Computed values

With LDA, we obtain for a neutral Te-on-In antisite (6-fold site) in In2Ga2S3Te in Pm (32-atom cell, from the pure elements) (remark: doubtful: it relaxed to a cell whose proportions differ from the given one's by over 8%) an E_f of 1.69 eV. Calculations on a neutral vacant Mo site (VMo) in NbW4Mo in P3m1 (36-atom cell, chemical potentials of the pure elements) with r²SCAN (remark: doubtful) yield an E_f of 4.49 eV. Calculations on a neutral Si interstitial (Si_i) in SnSi6 in C2/m (Sn-rich case, periodic cell with 42 atoms) with PET-OMAD-S (machine-learned potential) yield an E_f of 3.14 eV. With optPBE-vdW, we obtain for neutral antisite Hg on the Sn sublattice (HgSn) in Cu2HgSnSe3Te in Cm (32-atom cell, chemical potentials of the pure elements) (remark: doubtful: it includes the strain energy of another functional's geometry) an E_f of 0.96 eV. Calculations on a neutral vacant U site (VU) in UGa3 in Pm-3m (U-rich case, periodic cell with 32 atoms) with PET-OMat-S (machine-learned potential) yield an E_f of 1.88 eV. With HSE, we obtain for neutral antisite Al on the Sc sublattice (AlSc) in ScMn2Al5 in I4/mmm (32-atom cell, chemical potentials of the pure elements) (remark: doubtful: it includes the strain energy of another functional's geometry) an E_f of 2.63 eV. With GGA-PBEsol, we obtain for a neutral W vacancy in WCr2 in Fd-3m (24-atom cell, Cr-rich) an E_f of 3.93 eV. With HSE, we obtain for a neutral vacant Y site (VY) in YAu2Si2 in I4/mmm (25-atom cell, chemical potentials of the pure elements) (remark: doubtful: it includes the strain energy of another functional's geometry) an E_f of 4.00 eV. With HSE, we obtain for a neutral vacant O site (VO) (3-fold site) in LiAlSi2O6 in C222 (40-atom cell, chemical potentials of the pure elements) an E_f of 6.11 eV. Calculations on a neutral vacant In site (VIn) (next to 1 As and 3 N) in In3Ga3N4As2 in Cm (36-atom cell, chemical potentials of the pure elements) with SevenNet-l3i5 (machine-learned potential) yield an E_f of 0.06 eV. With PET-OMat-S (machine-learned potential), we obtain for a neutral Al-on-Y antisite (11-fold site) in Y6Ga2Al in P-62m (27-atom cell, from the pure elements) an E_f of 0.63 eV. With HSE, we obtain for a neutral Rh-on-Pt antisite in YRhPt in Imma (36-atom cell, from the pure elements) (remark: doubtful: it includes the strain energy of another functional's geometry) an E_f of 0.54 eV. With SevenNet-l3i5 (machine-learned potential), we obtain for a neutral Nb vacancy (site 1 of 4) in Ti2Nb4CN5 in P1 (36-atom cell, from the pure elements) an E_f of 1.63 eV. With r²SCAN, we obtain for a neutral vacant Zr site (VZr) in Hf2Zr2C3 in P-1 (28-atom cell, chemical potentials of the pure elements) an E_f of 5.58 eV. With GGA-PBEsol, we obtain for a neutral H interstitial defect (H_i) in TaVRh6 in P4/mmm (32-atom cell, chemical potentials of the pure elements) an E_f of 0.04 eV. With SevenNet-l3i5 (machine-learned potential), we obtain for a neutral vacant Rh site (VRh) in TaRhCu4 in F-43m (24-atom cell, chemical potentials of the pure elements) an E_f of 2.88 eV. Calculations on a neutral vacant I site (VI) (site 3 of 3) in Rb4KI5 in Immm (30-atom cell, chemical potentials of the pure elements) with r2SCAN+D4 (remark: doubtful: it includes the strain energy of another functional's geometry) yield an E_f of 4.15 eV. Calculations on a neutral Zr vacancy in Zr2Ir3In2 in R-3m (28-atom cell, from the pure elements) with PET-OMat-S (machine-learned potential) yield an E_f of 3.72 eV. With GGA-PBEsol, we obtain for neutral antisite Ni on the Mn sublattice (NiMn) in Mn2FePt2Ni7 in Cmmm (24-atom cell, chemical potentials of the pure elements) an E_f of 0.70 eV. With SevenNet-0 (machine-learned potential), we obtain for a neutral vacant Br site (VBr) (5-fold site) in Cs5Br3I2 in C2/m (30-atom cell, chemical potentials of the pure elements) (remark: doubtful: it relaxed to a cell whose proportions differ from the given one's by over 8%) an E_f of 2.03 eV. With GGA-PBEsol, we obtain for a neutral Ag vacancy in Pd3AgZn in C2/m (30-atom cell, from the pure elements) an E_f of 1.61 eV. Calculations on a neutral vacant Si site (VSi) in beta-potassium silanide in Pnma (40-atom cell, chemical potentials of the pure elements) with r2SCAN+D4 (remark: doubtful: it includes the strain energy of another functional's geometry) yield an E_f of 1.16 eV. Calculations on a neutral vacant Sn site (VSn) (site 1 of 2) in Sn2F3Cl in P2_13 (24-atom cell, chemical potentials of the pure elements) with rMS-RPBEl (remark: doubtful: it includes the strain energy of another functional's geometry) yield an E_f of 1.63 eV. With r²SCAN, we obtain for a neutral H interstitial defect (H_i) in rocksalt lanthanum monosulfide (S-rich case, periodic cell with 32 atoms) an E_f of -0.10 eV. With MACE-MPA-0 (machine-learned potential), we obtain for a neutral Li interstitial defect (Li_i) in Ba2SnTe3 in P-3m1 (24-atom cell, chemical potentials of the pure elements) an E_f of -0.76 eV. Calculations on a neutral vacant Y site (VY) in YAu5 in F-43m (Y-rich case, periodic cell with 24 atoms) with HSE (remark: doubtful: it includes the strain energy of another functional's geometry) yield an E_f of 3.73 eV. With PET-MAD-S 1.6 (machine-learned potential), we obtain for a neutral vacant Ge site (VGe) (site 8 of 15) in Ge15Si in P1 (Ge-rich case, periodic cell with 32 atoms) an E_f of 2.49 eV. With HSE, we obtain for a neutral vacant Y site (VY) in BaYZn2Ge2 in P6_3/mmc (36-atom cell, chemical potentials of the pure elements) (remark: doubtful: it includes the strain energy of another functional's geometry) an E_f of 3.00 eV. Calculations on a neutral vacant Au site (VAu) (5-fold site) in La2Au3AgAl4 in P-4m2 (30-atom cell, chemical potentials of the pure elements) with r2SCAN+SOC (remark: doubtful: it includes the strain energy of another functional's geometry) yield an E_f of 3.06 eV. Calculations on neutral antisite Se on the Pt sublattice (SePt) (site 1 of 5) in Pt5S4Se3Te3 in P3m1 (45-atom cell, chemical potentials of the pure elements) with r2SCAN+D3(BJ)-ATM yield an E_f of 2.04 eV. Calculations on neutral antisite Nb on the vanadium sublattice (Nb_V) in Ta2NbVN4 in Pmm2 (32-atom cell, chemical potentials of the pure elements) with PET-OMat-S (machine-learned potential) yield an E_f of -0.02 eV. Calculations on a neutral vacant Al site (VAl) in InAlPSb in P2_1/m (32-atom cell, chemical potentials of the pure elements) with LDA (remark: doubtful: it includes the strain energy of another functional's geometry) yield an E_f of 1.87 eV.